amorphous phase of InGaZnO4 (3 K/ps quench), O atom (bonded to 2 In and 1 Ga; 3.66 Å from the defect) at an O vacancy holding two H (charge +2; as one H on metal and a hydroxyl; the missing O was bonded to 2 In and 1 Zn; nearest metals In at 2.1 Å, Zn at 2.1 Å, In at 2.2 Å, Ga at 2.9 Å and Zn at 3.4 Å) by LAK on r²SCAN geometries (remark: such values missed their lab check; a learned potential made the glass) => ¹⁷O quadrupolar coupling constant C_Q 4.99 MHz